Calculated properties

Q: What does r2SCAN+rVV10 with HSE06 band edges give for V_Te in Bi2WO10Te2 (C2/c, no. 15) (remark: further charges may be stable)?
A: The ZPL (e⁻ capture at q = 0) is 2.16 eV, the reorganisation energy λ for electron capture by a centre of charge 0 is 1.58 eV, the average vibrational quantum for electron capture by a centre of charge 0 is 44 meV, the lower bound on the Huang–Rhys factor S for electron capture in charge state 0 is 35.6 and the classical activation energy for non-radiative electron capture by a centre of charge 0 is 0.05 eV.

Task: estimate the r2SCAN with HSE06 band edges result for Si_P in SrSi7P10 (P1, no. 1) (1a site at x = 0.92, y = 0.64, z = 0.16, growth conditions giving the lowest defect formation energy).
Answer: E_form (EF at midgap) 1.01 eV

Task: estimate the DFT (r2SCAN) result for a (310) slab of skutterudite IrP3 (P (out of 3 P) termination above 2 Ir, from the bulk band edges).
Answer: ionization energy 4.27 eV

Task: estimate the hybrid DFT (HSE06) result for a (11-20) slab of 4H-ZnS (ZnS termination above ZnS, from the bulk band edges).
Answer: ionization energy 6.77 eV
Measurements on ZnS (phase not stated) find an ionisation energy of 7.5 eV (photothreshold).